Computed values

| Compound | System | Functional | Remark | BE(Mo 3d5/2) relative to the Fermi edge with single-line experimental calibration [eV] | ΔEB(Mo 3d5/2) relative to the substrate line [eV] |
|---|---|---|---|---|---|
| bare Mo(110) | surface Mo atom (bonded to 10 Mo, and to C and Co of the adsorbate; 0.1 Å above the adsorbate-free surface's top heavy atom; one of 2 alike) beside intact adsorbed CoCp(CO)2, coverage 0.89 per nm² | PBEsol ΔSCF on r2SCAN+rVV10 geometries | its lab check passed, but had no case like this | 227.85 | -0.04 |